{"formula": "NiCuSb2", "sg": "P-3m1, No. 164", "case": "(11-20) slab, ISPIN = 1", "xc": "r²SCAN", "work function φ [eV]": 4.64}
{"formula": "LiMg4RhF12", "sg": "Cmm2", "case": "(010) surface", "xc": "r²SCAN", "work function φ [eV]": 7.34}